## ε-Ag3Sn (Pmmn), (100) surface
r2SCAN meta-GGA results
surface energy γ: 0.8 J m-2

## SrCa₂SnO(110) (P4/mmm)
r2SCAN meta-GGA results
surface energy γ: 0.8 J m-2